First-principles data

When a freestanding Hf₀.₅Zr₀.₅O₂ membrane with (111) faces and 5 cation layers, derived from the polar oIII polymorph (Pca2_1) (Ps along c, interleaved Hf and Zr atomic layers, each surface carrying 2 H₂O and the positive one donating 1 H⁺ to the negative one, counts per 45 Å² cell) is calculated with r2SCAN+rVV10 (remark: not checked against measurements; sensitive to the arrangement of H; the k-mesh can miss a band edge), the ionization energy at the positive polar face is 6.26 eV, the ionisation energy at the polarisation's negative face is 6.32 eV, the P+ surface electron affinity is 1.71 eV, the χ (P⁻ surface) is 1.77 eV and the calculated energy gap (counting any surface states) is 4.56 eV.
We ran r2SCAN+rVV10 on a free-standing (111) film of 5 cation layers cut from polar orthorhombic (Pca21) HfO2 (polar axis c, with 1 HCl taken up on each face per 45 Å² cell) (remark: not checked against measurements; sensitive to the arrangement of H; the k-mesh can miss a band edge) and found that its ionization energy at the positive polar face is 5.46 eV, its ionisation energy at the polarisation's negative face is 7.81 eV, its P+ surface electron affinity is 2.86 eV, its χ (P⁻ surface) is 5.21 eV and its calculated energy gap (counting any surface states) is 2.60 eV.
When a slab model of the tetragonal ZrO₂ (110) surface (P42/nmc, free-standing, 4 cation layers) (H₂O adsorbed on both surfaces at 2 per 26 Å² each, indexed to lattice parameters 3.6, 3.6 and 5.2 Å) is calculated with r2SCAN+rVV10 (remark: the same calculation in HSE06 missed its lab check; sensitive to the arrangement of H; the k-mesh can miss a band edge), the ionization energy from the bulk VBM averaged over both surfaces is 5.97 eV.
We ran r2SCAN+rVV10 on an unsupported (100) thin film of brookite-phase TiO₂ with 6 cation layers (hkl relative to a 9.2 Å × 5.4 Å × 5.1 Å cell, unpassivated) (remark: the same calculation in HSE06 missed its lab check; the k-mesh can miss a band edge) and found that its ionization energy from the bulk VBM averaged over both surfaces is 8.01 eV.
We ran one-shot HSE06 on r2SCAN+rVV10 orbitals and geometries on the 2-cation-layer free-standing (0001) slab of hexagonal wurtzite GaN (P63mc) (2×2 supercell, 3 OH⁻ adsorbed on the positive surface and as many H⁺ on the negative surface per 35 Å² cell) (remark: not checked against measurements; sensitive to the arrangement of H; the k-mesh can miss a band edge) and found that its ionization energy at the positive polar face is 7.35 eV, its ionisation energy at the polarisation's negative face is 5.02 eV, its P+ surface electron affinity is 4.02 eV, its χ (P⁻ surface) is 1.69 eV and its calculated energy gap (counting any surface states) is 3.33 eV.